DFT results

[r²SCAN] ScHf6N8 (Fm-3m), neutral Sc-on-Hf antisite, 30-atom cell: mean radial displacement of the defect's first coordination shell (positive outward) = 0.021 Å, maximum host-atom displacement = 0.033 Å
[GGA-PBEsol] TaW2Mo2 (R-3m, rhombohedral), substitutional Ti impurity at the W site (Ti(W)), 1 in 14: ΔE_sub = -0.38 eV
[HSE] BaCoO3(100) slab (Cmcm, orthorhombic), 5.7 Å film: calculated Eg = 2.36 eV
[PBEsol+D3(BJ)] K3CuC4N4 (R3c, rhombohedral), substitutional As impurity at the C site (As(C)) (2-fold site), 1 in 8: M_tot per cell = 1 μ_B, largest atomic spin magnetic moment = 0.160 μ_B
[HSE] TiPtS2Se2 (Pm, monoclinic), substitutional Te impurity at the Se site (Te(Se)) (next to 1 Pt and 2 Ti), 1 in 8: calculated widest DOS gap near the Fermi level EF = 0.840 eV, calculated HOMO-LUMO gap = 0.840 eV
[optB86b-vdW] LiMoOsAl (F-43m, cubic): density of states within about 0.2 eV of the Fermi energy = 0.130 states/eV per atom
[HSE] ZnMnSiO5 (P-1, triclinic), substitutional Ta impurity at the Mn site (Ta(Mn)) (site 1 of 2), 1 in 4 (remark: not the ground state; doubtful: the run may have ended in a false, metastable or unconverged electronic or spin state): calculated widest DOS gap near the Fermi level EF = 1.403 eV, calculated HOMO-LUMO gap = 0.000 eV, largest atomic spin magnetic moment = 3.188 μ_B
[r2SCAN+rVV10] Hf3ZrS7Se (Pm, monoclinic), substitutional Pt impurity at the Hf site (Pt(Hf)) (site 2 of 3), 1 in 6: ΔE_sub = 5.14 eV
[HSE06+D3] TeSe2 (R-3m, rhombohedral), sheet, 3 layers: calculated Eg = 0.64 eV
[mTASK] CoPt3(110) slab (P4/mmm, tetragonal), 7.7 Å film: work function = 4.90 eV
[r²SCAN] CaNiPN, (100) film, about 7 Å thick (on the ordered crystal's own axes), with Ba for the outermost Ca: work function = 2.25 eV
[HSE] Ag2InSnTe4 (I-42m): density of states within about 0.4 eV of the Fermi energy = 0.247 states/eV per atom
[GGA-PBEsol] AgCd2GaS4 (Pmn21, orthorhombic), substitutional Au impurity at the Ag site (Au(Ag)), 1 in 4: ΔE_sub = 0.61 eV
[GGA-PBEsol] Ba4SrInGa5 (P-6m2, hexagonal), substitutional Al impurity at the Ga site (Al(Ga)) (3-fold site), 1 in 20: density of states within about 0.4 eV of the Fermi energy = 0.596 states/eV per atom
[r2SCAN+D3(BJ)-ATM+SOC] Ta2W3Mo2 (C2/m): density of states within about 0.4 eV of the Fermi energy = 0.513 states/eV per atom
[vdW-DF2] CrSnO2 (P63/mmc, hexagonal), substitutional Cu impurity at the Cr site (Cu(Cr)), 1 in 8: largest atomic spin magnetic moment = 2.788 μ_B
[N12] TlHfSe2Cl(010) slab (P21/m, monoclinic), 11.3 Å film: ionization potential (IP) = 5.27 eV
[r2SCAN+rVV10] SrSbO2Cl (P21/m), (010) surface, 6.2 Å film: EA = 1.68 eV
[DFT-LDA] CaRuCuSi2(100) slab (I-4m2, tetragonal), 8.0 Å film (remark: doubtful: it includes the strain energy of another functional's geometry): γ_surf = 1.66 J/m2
[GGA-PBEsol] Cs4SSe (R-3m, rhombohedral), substitutional N impurity at the S site (N(S)), 1 in 4: M_tot per cell = 1 μ_B, largest atomic spin magnetic moment = 0.937 μ_B
[r2SCAN+SOC] Y4Ag2ZnAl(10-10) slab (R-3m, rhombohedral), 4.4 Å film: density of states within about 0.2 eV of the Fermi energy = 1.002 states/eV per atom
[mTASK] Mg2PtSn(0001) slab (P63/mmc, hexagonal), 8.4 Å film: work function = 1.52 eV
[r²SCAN] Co2Pt2Ni3(11-20) slab (R3m, rhombohedral), 3.9 Å film: γ_surf = 2.16 J/m2
[GGA-PBEsol] ScAlN2 (P-4m2, tetragonal): average volume per atom = 12.3 Å^3/atom